Simulation summary

Within LDA on r²SCAN+rVV10 geometries, a slab model of the tetragonal ZrO2 (110) surface (P42/nmc, free-standing, 6 cation layers) (indices for (a, b, c) = (3.6, 3.6, 5.2) Å, 1 H2O(ads) per 26 Å² on each side) (remark: the same calculation in r2SCAN+rVV10 missed its lab check; it may have no barrier to the lower form; only metastable) is found to have a surface energy γ (mean of both faces, relative to the crystal and free H2O at 0 K) of 0.71 J m⁻² and an E_ads per H2O on the clean slab (negative if exothermic) of -2.373 eV. a free-standing (111) slab of nonpolar orthorhombic (Pbcn) Hf0.5Zr0.5O2 with 5 cation layers ((hkl) in the 4.9 × 5.7 × 5.2 Å cell setting, Hf/Zr ordered in alternate planes, in-plane εxx = εyy = +1.5%, no adsorbates) was studied in LDA on r²SCAN+rVV10 geometries (remark: not checked against measurements), where its surface energy γ (mean of both faces, relative to the equally strained crystal) equals 1.49 J m⁻², its total energy referenced to the zero-strain bulk monoclinic phase (space group P21/c) equals 690.1 meV per cation, its relative energy of the identically strained bulk counterpart (unstrained monoclinic P21/c bulk taken as zero) equals 225.8 meV per cation and its absolute difference in E_vac between the top and bottom surfaces equals 0.10 eV. a free-standing (110) slab of monoclinic (P21/c) HfO2 with 8 cation layers (5 H2O adsorbed on each surface per 38 Å² cell) was studied in LDA on r²SCAN+rVV10 geometries (remark: the same calculation in r2SCAN+rVV10 missed its lab check), where its surface energy γ (mean of both faces, relative to the crystal and free H2O at 0 K) equals -1.50 J m⁻² and its E_ads per H2O on the clean slab (negative if exothermic) equals -1.522 eV. Within HSE06 on r²SCAN+rVV10 geometries, a free-standing rutile (P42/mnm) GeO2(101) slab with 3 cation layers (bare surfaces) (remark: not checked against measurements; it may have no barrier to the lower form; only metastable) is found to have a surface energy γ (mean of both faces) of 1.58 J m⁻², an energy with the rutile-structured bulk (P42/mnm) taken as zero of 762.9 meV per cation and an absolute difference in E_vac between the top and bottom surfaces of 0.00 eV. an isolated Al2O3(100) slab of 6 cation layers built from the θ phase (C2/m) (indexed on a 11.8 × 2.9 × 5.6 Å cell, 2×1 cell, with 1 × (O replaced by 2 F) on each face per 33 Å² cell) was studied in r²SCAN on r²SCAN+rVV10 geometries (remark: not checked against measurements), where its surface energy γ (mean of both faces, relative to the crystal and free HF and H2O at 0 K) equals 0.43 J m⁻², its energy relative to the bulk α (corundum, R-3c) phase and free HF and H2O at 0 K equals 127.4 meV per cation, its energy of the crystal that it was cut from relative to the bulk α (corundum, R-3c) phase equals 54.6 meV per cation, its substitution energy per O replaced with 2 F, relative to the clean slab, with HF as reactant and H2O as by-product (negative if exothermic) equals -0.746 eV and its absolute difference in E_vac between the top and bottom surfaces equals 0.00 eV. Within LDA on r²SCAN+rVV10 geometries, anatase TiO2 (100) (bulk I41/amd, free-standing slab, 8 cation layers) (2×1 in-plane cell, uptake of 10 H2O per face per 72 Å²) (remark: the same calculation in r2SCAN+rVV10 missed its lab check) is found to have a surface energy γ (mean of both faces, relative to the crystal and free H2O at 0 K) of -1.61 J m⁻² and an E_ads per H2O on the clean slab (negative if exothermic) of -1.131 eV. Within r²SCAN+rVV10, a free-standing (001) film of 6 cation layers cut from β (C2/m) Ga2O3 (indexed on a 12.2 × 3.0 × 5.8 Å cell, 2×1 cell, with 4 H2O taken up on each face per 37 Å² cell) (remark: this method missed its lab check) is found to have a surface energy γ (mean of both faces, relative to the crystal and free H2O at 0 K) of -0.84 J m⁻² and an E_ads per H2O on the clean slab (negative if exothermic) of -1.574 eV.